## Nb$_{5}$CN$_{4}$ [#87]
DFT-PBEsol results
compression modulus: 326 GPa

## HfTiN$_{2}$ [#123], (110) surface, 4.4 Å thin film
DFT-PBEsol results
surface energy γ: 1.63 J/m2